Computed values

amorphous InGaZnO4, O atom (bonded to 3 In and 1 Zn; 3.34 Å from the defect) at an O vacancy (charge 0; the missing O was bonded to 1 In, 1 Ga and 1 Zn; nearest metals Ga at 1.7 Å, Zn at 1.8 Å, In at 2.4 Å, Zn at 3.2 Å and In at 3.4 Å) by r2SCAN (remark: such values missed their lab check; a learned potential made the glass) → nuclear quadrupole coupling constant C_Q of ¹⁷O 4.77 MHz, EFG asymmetry parameter η 0.47